First-principles data

formula  symmetry  method  remark  maximum zone-center phonon frequency (no LO-TO splitting) [cm^-1]
TaCu2  I4/mmm  hybrid DFT (HSE06)  without LO-TO splitting  217
Zn6SnSiNF  F-43m  hybrid DFT (HSE06)  without LO-TO splitting  386
Fe2CoGe  F-43m  DFT (LDA)  without LO-TO splitting  271
AgPdZrMg  F-43m  DFT-PBEsol  without LO-TO splitting  251